Simulation summary

compound & space group & case & theory & remark & result \\
\hline
pyrite-type osmium diselenide & - & - & DFT-r2SCAN & doubtful & density of states within about 0.4 eV of the Fermi energy 0.063 states/eV per atom \\
Fe$_2$Co$_3$Ni$_3$ & #115 & - & DFT (LDA) & doubtful & density of states within about 0.4 eV of the Fermi energy 0.994 states/eV per atom \\
TaNb$_2$Co$_8$Ni & #25 & Mn$_{Co}$ (site 4 of 8), Mn doping level: 12.5% & DFT (LDA) & - & density of states within about 0.4 eV of the Fermi energy 1.122 states/eV per atom; spin polarization near E$_F$ -4.19 %; highest spin moment of any atom 1.325 μB \\
rock-salt HfC & Fm-3m & Mn substituting for Hf, 1 in 16 & DFT-PBE & - & density of states within about 0.4 eV of the Fermi energy 0.152 states/eV per atom; spin polarization near E$_F$ -0.40 %; net spin magnetization integrated over the cell 2.764 μB; highest spin moment of any atom 2.573 μB \\
Au2PbP2 & Cmcm & - & rev-vdW-DF2 & - & density of states within about 0.4 eV of the Fermi energy 0.314 states/eV per atom \\
zinc-blende GaBi & F-43m & In substituting for Ga, 1 in 16 & DFT-PBEsol & - & density of states within about 0.4 eV of the Fermi energy 0.114 states/eV per atom \\
WTiSe$_2$Te$_2$ & #156 & neutral V$_{Ti}$, 24-atom simulation cell & DFT (LDA) & doubtful: the average over energy may be far from the value at the Fermi level itself, and can even change the other way & density of states within about 0.4 eV of the Fermi energy 0.329 states/eV per atom \\
Ge$_3$C & #186 & neutral V$_{Ge}$ (next to 1 C), 32-atom simulation cell & DFT (LDA) & doubtful & density of states within about 0.4 eV of the Fermi energy 0.207 states/eV per atom \\
Co$_2$Ni$_2$SiGe & #6 & Au$_{Ni}$ (site 1 of 4), Au doping level: 25% & DFT-PBE & - & density of states within about 0.4 eV of the Fermi energy 0.736 states/eV per atom; spin polarization near E$_F$ -10.03 %; net spin magnetization integrated over the cell 0.629 μB; highest spin moment of any atom 0.229 μB \\
FeCo7 & P4/mmm & - & rSCAN & - & density of states within about 0.4 eV of the Fermi energy 0.741 states/eV per atom; spin polarization near E$_F$ -67.40 %; highest spin moment of any atom 2.840 μB \\
ordered Ca$_{0.75}$Sr$_{0.25}$ & #221 & - & DFT-PBEsol & - & density of states within about 0.4 eV of the Fermi energy 1.226 states/eV per atom \\
NbWB4 & P-6m2 & neutral Nb vacancy, 48-atom cell & DFT-r2SCAN & - & density of states within about 0.4 eV of the Fermi energy 0.224 states/eV per atom \\
Ti7CN6 & R-3m & O substituting for N (site 2 of 3), 16.7% O & optB86b-vdW & - & density of states within about 0.4 eV of the Fermi energy 0.419 states/eV per atom \\
rock-salt YSb & Fm-3m & - & DFT-PBEsol & - & density of states within about 0.4 eV of the Fermi energy 0.161 states/eV per atom \\
Si$_3$CGe$_2$ & #8 & - & DFT-r2SCAN & - & density of states within about 0.4 eV of the Fermi energy 0.083 states/eV per atom \\
Hf2ZrCN2 & P-3m1 & neutral O interstitial, 24-atom cell & AM05 & - & density of states within about 0.4 eV of the Fermi energy 0.196 states/eV per atom \\
Sn$_5$Ge & #1 & - & PBEsol+D3(BJ) & doubtful & density of states within about 0.4 eV of the Fermi energy 0.117 states/eV per atom \\
In3Sn & Cmmm & - & DFT-PBE & doubtful & density of states within about 0.4 eV of the Fermi energy 0.466 states/eV per atom \\
TaMoS$_2$Te$_2$ & #187 & - & DFT (LDA) & - & density of states within about 0.4 eV of the Fermi energy 0.541 states/eV per atom \\
GeSi$_2$C$_2$Sn & #156 & - & DFT-PBEsol & - & density of states within about 0.4 eV of the Fermi energy 0.127 states/eV per atom \\
hexagonal tungsten mononitride & #187 & neutral C$_{i}$, 36-atom simulation cell & SCAN & - & density of states within about 0.4 eV of the Fermi energy 0.437 states/eV per atom \\
ordered Hf$_{0.6}$Zr$_{0.4}$N & #166 & - & DFT-PBEsol & - & density of states within about 0.4 eV of the Fermi energy 0.315 states/eV per atom \\
Y2AsBr3 & P4/mmm & Sn substituting for As, 1 in 4 & DFT (LDA) & - & density of states within about 0.4 eV of the Fermi energy 0.195 states/eV per atom \\
Nb$_3$B$_2$ & #127 & W$_{Nb}$ (6-fold site), 1 in every 18 substituted & DFT-r2SCAN & - & density of states within about 0.4 eV of the Fermi energy 0.278 states/eV per atom \\